First-principles data

DFT-PBE gives CrWB2 (space group Amm2) an E_f of -0.4 eV atom⁻¹.
As measured, CuInSe2 (I-42d) has a formation enthalpy of -200 kJ/mol. PBE+D3(BJ) gives CuInSe2 (copper indium diselenide) (space group Pmn2_1) (remark: doubtful: it includes the strain energy of another functional's geometry) an E_f of -0.3 eV atom⁻¹.
DFT-r2SCAN gives a sheet of MoPI (space group P63mc) (1 layer) (remark: doubtful: it includes the strain energy of another functional's geometry) an E_f of 0.1 eV atom⁻¹.
DFT-PBE predicts that Mn3MgLi2O8 (space group R-3m) has an E_f of -2.0 eV atom⁻¹.
WC predicts that TaScBa2S6 (space group R-3) (remark: doubtful: it includes the strain energy of another functional's geometry) has an E_f of -1.9 eV atom⁻¹.
PET-OMat-S (machine-learned potential) gives Fe3Th (space group R-3m) an E_f of 0.0 eV atom⁻¹.
DFT-r2SCAN gives BiSbSeTe2 (space group Pm) (remark: doubtful: it includes the strain energy of another functional's geometry) an E_f of -0.2 eV atom⁻¹.
vdW-DF predicts that Bi3Sr2K5 (space group I4/mmm) has an E_f of -0.7 eV atom⁻¹.